First-principles data

formula  case  functional  remark  migration volume (positive if pressure raises the barrier) [Å³]
magnesium oxide (MgO)  Fe hopping between interstitial positions, path: the lowest for long-range travel, charge +2  HSE06  a rival form or path lies close; not checked against measurements  0.7